DFT results

## Hf₂SnSb₃ in P4̄m2
r2SCAN results
density of states N(E) averaged over approximately EF ± 0.2 eV: 0.338 states/eV per atom
Drude ħω_p (rms average over x, y and z): 3.637 eV
Drude ħω_p (ab-plane component): 4.170 eV
Drude plasma frequency for light polarized along c: 2.217 eV
orientationally averaged ρλ figure of merit: 25.20 10⁻¹⁶ Ω m²
bulk resistivity × MFP, basal plane: 20.08 10⁻¹⁶ Ω m²

## TaNbNi₂ in P4/mmm
PET-OMAD-S (machine-learned potential) results
remark: without LO-TO splitting
maximum zone-center phonon frequency (no LO-TO splitting): 222 cm⁻¹

## MgYAu₂ in P4/mmm
WC results
density of states N(E) averaged over approximately EF ± 0.4 eV: 0.520 states/eV per atom

## LiZrSe2 in P-3m1, +1.5% uniaxial strain along [0001], other dimensions held
HSE06 results
calculated VBM–CBM gap: 0.00 eV

## Cd₂Mg₅S₇ in R3m
r2SCAN results
minimum optical phonon frequency ω_min at the Γ point (imaginary modes negative): 27.56 cm⁻¹
average electronic part of the relative permittivity: 4.186
static refractive index n(0) averaged over directions: 2.046
extraordinary minus ordinary refractive index: -0.012

## LiTaRuSi in F4̄3m
SCAN results
heat of formation: -0.58 eV/atom

## RbK₃N₄F₂ in Cm, under 10 GPa pressure
LDA results
volume: 14.2 Å3/atom

## MgCd₃Se₄ in Cm
PET-OMAD-S (machine-learned potential) results
vt (polycrystal): 1.610 km/s
Debye temperature (elastic): 178.9 K

## In₅P₄Sb in I4̄m2, (001) biaxial strain, ε = -1%
r2SCAN results
minimum optical phonon frequency ω_min at the Γ point (imaginary modes negative): 38.29 cm⁻¹

## Ti₂CuIn in P4/mmm
PET-OMat-S (machine-learned potential) results
isotropic shear modulus μ (Hill approximation): 35.75 GPa
modulus of elasticity (Hill average): 95.86 GPa
single-crystal elastic constant C11: 130.9 GPa
single-crystal elastic constant C12: 68.82 GPa
single-crystal elastic constant C13: 92.51 GPa
single-crystal elastic constant C33: 146.0 GPa

## AgZn2AlS4 in I-42m
evGW0@PBEsol results
calculated VBM–CBM gap: 3.20 eV

## Ag₂Al₂Se₃Te in C2, -3% (001) biaxial strain, out-of-plane dimension fixed
MN15 results
calculated Eg (direct): 3.730 eV